Simulation summary

At the optB86b-vdW on r²SCAN geometries level, Cr migration by the vacancy mechanism in HfN [Fm-3m] (on Hf's site, paired with a vacancy of Hf) shows a magnetic moment of Cr (at the transition state) of 1.29 μB.
At the r2SCAN level, diffusion of interstitial Cr in TaB2 [No. 191] shows a magnetic moment of Cr (in the lowest state) of 0 μB, a relaxation volume (in the lowest state) of 20.3 Å³ and a shortest Cr-B distance (in the lowest state) of 1.94 Å.